crystal  symmetry  case  functional  remark  result
Cu (copper)  Fm3̄m  substitutional Ge solute on the Cu site at a coherent (111) twin boundary  PBEsol on r2SCAN geometries  not checked against measurements  segregation energy (on the site nearest the fault plane, negative if bound) -0.065 eV
Al₃Sc (scandium trialuminide)  Pm3̄m  Fe_Sc at the (111) APB, R = 1/2[11̄0]  DFT-r2SCAN  not checked against measurements; the reference site may not be converged  segregation energy (on the site nearest the fault plane, negative if bound) -0.629 eV; change in the fault energy per 1% of sites (estimated for a dilute random solution) -7.3 mJ/m²
single I-for-Ta substitution 0.8 Å under the terminating Si plane of TaSi₂(101̄2)  -  relaxed I position: off-site  BEEF-vdW on rescaled rev-vdW-DF2 geometries  the same calculation in rev-vdW-DF2 missed its lab check on pure metals; a host atom moved far off its site; reference state: metastable, as a structure with a displaced host atom lies lower  segregation energy (from the like site 4.2 Å deep, negative if this site is favored) -6.15 eV
Si-terminated IrSi(011) slab with Ta substituted at one Si site 1.5 Å below the surface  -  c > a > b cell setting  BEEF-vdW on rescaled rev-vdW-DF2 geometries  the same calculation in rev-vdW-DF2 missed its lab check on pure metals; a whole plane shifted sideways, so it may depend on the slab's size; reference state: a whole plane shifted sideways, so it may depend on the slab's size  segregation energy (from the like site 4.5 Å deep, negative if this site is favored) 0.03 eV
Rh (elemental rhodium)  Fm3̄m  Au_Rh at the (111) intrinsic stacking fault  RPBE on r2SCAN geometries  not checked against measurements  segregation energy (on the site nearest the fault plane, negative if bound) -0.030 eV
O substituting for one Ti atom at a depth of 0.2 Å in Si/Ti-terminated Ti₅Si₃(0001)  -  relaxed O position: off-site  rev-vdW-DF2  this method missed its lab check on pure metals; reference state: metastable, as the impurity lies lower away from the site  segregation energy (from the like site 5.1 Å deep, negative if this site is favored) -1.69 eV
RhAl (rhodium aluminide)  Pm3̄m  Cr_Al at the (110) APB, fault vector 1/2[11̄1], slid laterally off the ideal configuration  PBEsol on r2SCAN geometries  not checked against measurements  segregation energy (on the site nearest the fault plane, negative if bound) 0.059 eV
RuAl (ruthenium monoaluminide)  Pm3̄m  platinum replacing aluminum at the fault corresponding to the peak of the [001](110) GSFE curve  PBEsol on r2SCAN geometries  not checked against measurements; the reference site may not be converged; the straight path's top, though a path that relaxes sideways is lower  segregation energy (on the site nearest the fault plane, negative if bound) 0.677 eV; segregation energy (on the lowest site near the fault, negative if bound) -0.192 eV